bare rutile TiO2(110), Cl atom (bonded to Ti of the surface) of the adsorbed product of the step TiCl4 → TiCl3* + Cl*, coverage 0.87 per nm² | r2SCAN+rVV10 (remark: the product may have lower forms) | Cl–Ti bond length to the surface 2.21 Å | z − z(top heavy atom of the adsorbate-free surface) 1.3 Å